Computed values

r2SCAN gives HfTaRe2 (space group Fm-3m) a density ρ of 18.18 g cm⁻³, a formation energy ΔEcp relative to the most competing phases of 7 meV per atom, a cohesive energy of 7.79 eV/atom and a DOS(EF) of 0.54 per eV per atom. r2SCAN predicts that Li3La7(BO3)8 (space group P1) has a density ρ of 4.88 g cm⁻³, a formation energy ΔEcp relative to the most competing phases of 25 meV per atom and a cohesive energy of 6.73 eV/atom. r2SCAN gives RbK2(TeO3)F (space group Cm) a density ρ of 3.63 g cm⁻³, a formation energy ΔEcp relative to the most competing phases of 3 meV per atom and a cohesive energy of 3.71 eV/atom. PBEsol gives LaBi2SbO6 (space group Cmc21) a density ρ of 8.52 g cm⁻³. PBEsol gives La4Ac2B2N7 (space group C2/m) a density ρ of 7.87 g cm⁻³ and a DOS(EF) of 0.09 per eV per atom. r2SCAN gives LaTiNbO6 (space group P212121) a density ρ of 5.49 g cm⁻³, a formation energy ΔEcp relative to the most competing phases of 2 meV per atom and a cohesive energy of 6.96 eV/atom. r2SCAN+rVV10 gives CaPbBi2 (space group P4/mmm) a density ρ of 9.18 g cm⁻³, a formation energy ΔEcp relative to the most competing phases of 44 meV per atom, a cohesive energy of 3.03 eV/atom and a DOS(EF) of 0.56 per eV per atom. r2SCAN predicts that K3V5O14 (space group P31m) has a density ρ of 2.98 g cm⁻³ and a cohesive energy of 5.50 eV/atom. r2SCAN gives HfTiOs2 (space group Fm-3m) a density ρ of 15.86 g cm⁻³, a formation energy ΔEcp relative to the most competing phases of 47 meV per atom, a cohesive energy of 7.56 eV/atom and a DOS(EF) of 0.13 per eV per atom. r2SCAN gives Ag2PbSeI2 (space group R3m) a density ρ of 6.30 g cm⁻³ and a cohesive energy of 2.67 eV/atom. r2SCAN+rVV10 gives InSbCl6 (space group R3) a density ρ of 3.35 g cm⁻³, a formation energy ΔEcp relative to the most competing phases of 47 meV per atom and a cohesive energy of 2.90 eV/atom. r2SCAN gives LiBrF2 (space group C2) a density ρ of 3.24 g cm⁻³, a formation energy ΔEcp relative to the most competing phases of 109 meV per atom and a cohesive energy of 2.96 eV/atom. r2SCAN predicts that Sc2N (space group R-3m) has a density ρ of 3.59 g cm⁻³, a formation energy ΔEcp relative to the most competing phases of 52 meV per atom and a DOS(EF) of 0.75 per eV per atom. r2SCAN+rVV10 gives CsHgIBr2 (space group Pmm2) a density ρ of 5.56 g cm⁻³ and a cohesive energy of 2.30 eV/atom. r2SCAN+rVV10 predicts that RbKPtBi2 (space group Cmcm) has a density ρ of 7.09 g cm⁻³, a formation energy ΔEcp relative to the most competing phases of -13 meV per atom and a cohesive energy of 3.03 eV/atom. r2SCAN+rVV10 predicts that Ca2Zn2Br (space group P63/mmc) has a density ρ of 3.81 g cm⁻³, a formation energy ΔEcp relative to the most competing phases of 12 meV per atom, a cohesive energy of 2.72 eV/atom and a DOS(EF) of 0.41 per eV per atom. r2SCAN+rVV10 predicts that SrZnBi2 (space group I4/mmm) has a density ρ of 8.10 g cm⁻³, a formation energy ΔEcp relative to the most competing phases of 18 meV per atom, a cohesive energy of 2.72 eV/atom and a DOS(EF) of 0.16 per eV per atom. r2SCAN predicts that TlLaO2 (space group R-3m) has a density ρ of 8.08 g cm⁻³, a formation energy ΔEcp relative to the most competing phases of 112 meV per atom and a cohesive energy of 5.36 eV/atom. r2SCAN+U predicts that Na2MnI2Br2 (space group Cmmm) has a density ρ of 3.86 g cm⁻³ and a formation energy ΔEcp relative to the most competing phases of 8 meV per atom. r2SCAN+rVV10 gives KPb2SbTe4 (space group R-3m) a density ρ of 6.45 g cm⁻³, a formation energy ΔEcp relative to the most competing phases of 0 meV per atom and a cohesive energy of 3.04 eV/atom. r2SCAN+rVV10 predicts that RbZn2Bi2 (space group P4/nmm) has a density ρ of 7.47 g cm⁻³, a cohesive energy of 2.06 eV/atom and a DOS(EF) of 0.182 per eV per atom. r2SCAN predicts that LiMnSb (space group P-3m1) has a density ρ of 4.81 g cm⁻³ and a cohesive energy of 2.86 eV/atom. r2SCAN+rVV10 gives RaZrS3 (space group Pnma) a density ρ of 5.38 g cm⁻³, a formation energy ΔEcp relative to the most competing phases of -17 meV per atom and a cohesive energy of 5.51 eV/atom. r2SCAN+rVV10 predicts that CaTiN2 (space group Pmmn) has a density ρ of 3.64 g cm⁻³, a formation energy ΔEcp relative to the most competing phases of -87 meV per atom and a cohesive energy of 5.88 eV/atom.